Q: What does PBEsol give for LaCuSTe (P21/c) (-0.75% biaxial strain in the (010) plane)?
A: The harmonic mean of the directional hole effective masses is 0.259 mₑ, the strain energy per atom is 1.070 meV atom⁻¹ and the average in-plane stress (σ<sub>xx</sub> + σ<sub>yy</sub>)/2 (tensile > 0) is -0.947 GPa.

Q: What does r2SCAN give for In1 N3 Sc2 (P-3m1, no. 164) (+2% [0001] uniaxial strain, lateral dimensions fixed)?
A: The harmonic mean of the directional hole effective masses is 0.424 mₑ, the strain energy per atom is 5.828 meV atom⁻¹ and the σ (uniaxial, tension positive) is 7.849 GPa.

Q: What does PBE give for Ga2AlN3 (P3m1) (+2% biaxial strain in the (0001) plane)?
A: The harmonic mean of the directional hole effective masses is 0.467 mₑ, the strain energy per atom is 11.47 meV atom⁻¹ and the average in-plane stress (σ<sub>xx</sub> + σ<sub>yy</sub>)/2 (tensile > 0) is 8.011 GPa.

Task: estimate the mBJ result for Ge1 O8 Si1 Zn4 (P3m1, no. 156) (remark: doubtful).
Answer: harmonic mean of the directional hole effective masses 1.657 mₑ

Task: estimate the r2SCAN result for elpasolite Cs<sub>2</sub>AgBiCl<sub>6</sub> ((111) plane strained biaxially by -3.6%, remaining dimensions unchanged).
Answer: harmonic mean of the directional hole effective masses 0.383 mₑ, strain energy per atom 19.55 meV atom⁻¹ and average in-plane stress (σ<sub>xx</sub> + σ<sub>yy</sub>)/2 (tensile > 0) -2.842 GPa

Q: What does PBEsol give for Se1 Zn1?
A: The harmonic mean of the directional hole effective masses is 0.219 mₑ.
Experimentally, it has a hole mass of 0.6 m_e (zincblende, 300 K).

Task: estimate the PBEsol result for Al3 As2 P1 (Imm2, no. 44) (-1% [010] uniaxial strain).
Answer: harmonic mean of the directional hole effective masses 0.273 mₑ, strain energy per atom 0.773 meV atom⁻¹ and σ (uniaxial, tension positive) -1.129 GPa

Task: estimate the PBE result for LiGaO2 (Pna21) (+1% biaxial strain in the (010) plane).
Answer: harmonic mean of the directional hole effective masses 1.207 mₑ, strain energy per atom 0.990 meV atom⁻¹ and average in-plane stress (σ<sub>xx</sub> + σ<sub>yy</sub>)/2 (tensile > 0) 1.615 GPa

Task: estimate the PBEsol result for La3 Nb1 O7 (Cmcm, no. 63) (+2.4% [100] uniaxial strain, lateral dimensions fixed).
Answer: harmonic mean of the directional hole effective masses 2.000 mₑ

Q: What does GLLB-SC give for C6 Ge1 Si5 (P3m1, no. 156) (+3% [11-20] uniaxial strain, lateral dimensions fixed)?
A: The harmonic mean of the directional hole effective masses is 0.624 mₑ.

Q: What does LDA give for Ga1 N2 Sc1 (P3m1, no. 156)?
A: The harmonic mean of the directional hole effective masses is 2.533 mₑ.

Task: estimate the GLLB-SC result for a sheet of Br4 Cd1 Zn1 (remark: doubtful).
Answer: harmonic mean of the directional hole effective masses 1.059 mₑ